[r²SCAN+D3(BJ)] triclinic TiMo₃S₆Te₂ [P1], neutral native tellurium interstitial, relative to the pure elements, supercell of 24 atoms (remark: doubtful: the cells may differ in a second way, such as a distortion that only some of them made, so their differences needn't come from the stated change): formation energy = 3.04 eV
[PET-OMat-S (machine-learned potential)] monoclinic Pt₄NiCuAl₉ [Cm], neutral missing aluminum atom (site 1 of 9), relative to the pure elements, supercell of 45 atoms: formation energy = 1.64 eV